Calculated properties

We ran r2SCAN on Ga5 In1 [Immm] and found that its permittivity at 633 nm (ε1) is -39 and its permittivity at 633 nm (ε2) is 31.
When Mn3 O8 Pt1 [R3̄m] is calculated with HSE06, the sizes of the largest moments within atomic spheres (Mn) is 2.74 μB.
When Pd4 Si1 Sn3 [Pm] is calculated with r2SCAN, the field gradient Vzz (Si) is -2.31 ×10²¹ V/m² and the field gradient's asymmetry (Si) is 0.95.
When B3 Ba3 Cr1 O9 [R3̄] is calculated with r2SCAN+U, the mean Bader charge (Ba) is 1.62 e, the mean Bader charge (Cr) is 1.93 e, the mean Bader charge (B) is 2.39 e and the mean Bader charge (O) is -1.55 e.
We ran r2SCAN on N5 Ti1 Zr4 [I4/m] (remark: metallic, and in good metals electrons carry most of the heat) and found that its bulk over shear modulus is 1.67, its longitudinal sound speed is 8.28 km/s, its transverse sound speed is 4.78 km/s, its mean sound speed is 5.31 km/s, its Debye temperature is 698 K and its minimum lattice thermal conductivity is 1.9 W/(m K).
We ran r2SCAN on Ni1 Si1 Y1 [I4₁md] and found that its energy of formation is -0.8 eV per atom.
When Ca2MgIn6 [P6/mmm] is calculated with r2SCAN, the absorption of a small sphere in water (400 to 700 nm) is 15 μm²/μm³ and the absorption of a small sphere in water (700 to 1350 nm) is 2.8 μm²/μm³.
When K4 P4 Si1 Sr2 [Cc] is calculated with r2SCAN+rVV10, the mean electron mass is 0.38 electron masses.
We ran HSE06 on C₁₂H₁₆F₄O₄ [P1̄] and found that its calculated least direct gap is 6.85 eV and its calculated band gap with spin-orbit coupling is 6.79 eV.
When CaYZnIn [F-43m] is calculated with r2SCAN, the colour CIELAB (L*) is 79, the colour CIELAB (a*) is -2, the colour CIELAB (b*) is -4 and the colour CIELAB (C*) is 5.
We ran r2SCAN on La8 Mg1 [I4/mmm] and found that its states at the Fermi level is 1.36 per eV per atom.
We ran r2SCAN+rVV10 on BiRhBr6 [C2] and found that its energy above hull is 32 meV/atom, its cohesive energy is 2.81 eV/atom, its density is 5.34 g/cm³ and its formation energy with spin-orbit coupling is -0.610 eV/atom.
When Ge1 Sc2 Te1 [R3̄m] is calculated with r2SCAN, the mean Bader basin volume (Sc) is 12.0 Å³, the mean Bader basin volume (Ge) is 32.3 Å³ and the mean Bader basin volume (Te) is 37.4 Å³.
When P1 Sc2 Te1 [R3̄m] is calculated with r2SCAN, the states at the Fermi level per eV per atom of its element (Sc 3d) is 0.76, the states at the Fermi level per eV per atom of its element (P 3p) is 0.053, the states at the Fermi level per eV per atom of its element (Te 5s) is 0.005 and the states at the Fermi level per eV per atom of its element (Te 5p) is 0.083.
We ran r2SCAN on Fe1 Pd2 Ti1 [P4/mmm] (remark: metallic, and in good metals electrons carry most of the heat) and found that its bulk over shear modulus is 2.02, its longitudinal sound speed is 5.57 km/s, its transverse sound speed is 3.04 km/s, its mean sound speed is 3.40 km/s, its Debye temperature is 417 K and its minimum lattice thermal conductivity is 1.1 W/(m K).
When Li3 Pa1 Pb2 S6 [C2/m] is calculated with r2SCAN, the volume is 23 Å³ per atom.
We ran r2SCAN on Au2 In4 La3 [C2/m] and found that its unscreened plasma energy of free electrons is 2.28 eV, its least unscreened plasma energy over polarisations is 1.94 eV, its lowest plasmon is 11.59 eV, its sunlight absorbed by an opaque piece is 45 %, its daylight through a 10 nm film is 22 % and its width of hyperbolic range is 0.00 eV.
When Au2 Ga3 Mg8 [Cmmm] is calculated with r2SCAN, the mean Bader charge (Mg) is 1.49 e, the mean Bader charge (Au) is -3.03 e and the mean Bader charge (Ga) is -1.96 e.
When Cs1 Ga1 Ge1 O4 [P6₃] is calculated with r2SCAN, the mean Bader charge (Cs) is 0.88 e, the mean Bader charge (Ga) is 2.00 e, the mean Bader charge (Ge) is 2.51 e and the mean Bader charge (O) is -1.35 e.
We ran r2SCAN on CaMn4S8 [R-3m] and found that its states at the Fermi level is 0.35 per eV per atom.
When Sr3Pd2Ge4 [C2/m] is calculated with r2SCAN (remark: metallic, and in good metals electrons carry most of the heat), the bulk over shear modulus is 1.97, the longitudinal sound speed is 4.25 km/s, the transverse sound speed is 2.34 km/s, the mean sound speed is 2.61 km/s, the Debye temperature is 267 K and the minimum lattice thermal conductivity is 0.59 W/(m K).
We ran r2SCAN+rVV10 on As2 Ba2 Ca1 [P2₁/c] and found that its mean Bader basin volume (Ba) is 31.8 Å³, its mean Bader basin volume (Ca) is 15.2 Å³ and its mean Bader basin volume (As) is 48.5 Å³.
We ran r2SCAN+U+rVV10 on Mn2BrCl5 [Amm2] and found that its calculated band gap is 0.0 eV.
We ran r2SCAN on As1 Cu2 Pd3 [Cmmm] and found that its absorption of a small sphere in water (400 to 700 nm) is 18 μm²/μm³ and its absorption of a small sphere in water (700 to 1350 nm) is 4.6 μm²/μm³.
We ran r2SCAN on F12 Hg1 Rb2 Zn3 [P2₁/m] and found that its states at Fermi level with spin-orbit coupling is 0.30 per eV per atom.
We ran r2SCAN on Ni2 Rh1 Zn1 [Cmmm] and found that its states at the Fermi level per eV per atom of its element (Ni 3d) is 0.95, its states at the Fermi level per eV per atom of its element (Rh 4d) is 1.18 and its states at the Fermi level per eV per atom of its element (Zn 3d) is 0.013.
We ran r2SCAN+rVV10 on Fe1 Pt1 Se4 [C2/m] and found that its states at the Fermi level is 0.34 per eV per atom.
When Mn3 O10 Se3 [C2/m] is calculated with HSE06, the sizes of the largest moments within atomic spheres (Mn) is 4.19 μB.
We ran r2SCAN on GaPO2S2 [C2] and found that its hole mass (along a) is 0.92 m_e, its hole mass (along b) is 1.4 m_e and its hole mass (normal to the ab plane) is 2.5 m_e.
We ran HSE06 on K4TlPu3O12 [Fmmm] and found that its calculated band gap is 1.4 eV.
We ran r2SCAN+rVV10 on I6 La1 Pu2 [C2/m] and found that its mean Bader basin volume (La) is 24.6 Å³, its mean Bader basin volume (Pu) is 25.6 Å³ and its mean Bader basin volume (I) is 46.1 Å³.
We ran r2SCAN on Mn1 Ni6 V1 [P4/mmm] and found that its mean Bader basin volume (V) is 9.0 Å³, its mean Bader basin volume (Mn) is 10.2 Å³ and its mean Bader basin volume (Ni) is 11.5 Å³.